Simulation summary

formula; system; method; remark; result
amorphous ternary oxide containing indium and zinc in a mole ratio of 1 to 5; "O atom (neighbours Zn at 1.87 Å (which has 4 O), Zn at 1.89 Å (4 O), In at 2.02 Å (6 O); 2.35 Å from the defect) at an O vacancy holding two H (charge 0; as two H on metals; the missing O was bonded to 2 In and 2 Zn; nearest metals Zn at 2.1 Å, Zn at 2.1 Å, In at 2.2 Å, In at 2.8 Å and Zn at 3.2 Å)"; LAK ΔSCF on r2SCAN geometries; "not checked against measurements; a learned potential made the glass"; O 1s core-level binding energy shift relative to the O average in the defect-free film -0.83 eV
amorphous Al2O3 on β-Ga2O3(-201); "O atom (bonded to 3 Al at 1.77 to 1.83 Å; 4.0 Å from the defect's centre; 3.0 Å into the amorphous Al2O3 from the interface) at an O vacancy (charge +2; 2.6 Å into the amorphous Al2O3 from the interface) in a stack"; HSE06 ΔSCF; "atoms' shifts narrowly missed their lab check; one small model of the interface; the glass has partly ordered; includes a wider rearrangement of the stack"; ΔEB(O 1s) relative to the same atom in the defect-free system 1.60 eV